Computed values

formula	method	Al–Cl distance in the transition state, breaking bond [Å]	imaginary frequency of the transition state (magnitude, rigid slab) [cm^-1]	net Bader charge of the adsorbate at the transition state [e]	zero-point vibrational energy correction to the forward reaction barrier [eV]
bond-breaking step that turns adsorbed AlH(CH$_{3}$)Cl into adsorbed AlH(CH$_{3}$) plus chlorine adatom on Al/Ru-terminated RuAl(110)	rev-vdW-DF2	2.64	46	0.20	-0.02
Al(CH$_{3}$)$_{2}$ClI* → Al(CH$_{3}$)$_{2}$I* + Cl* step on the (101) face of Al/Cu-terminated θ-CuAl$_{2}$	rev-vdW-DF2	2.41	64	-0.81	0.00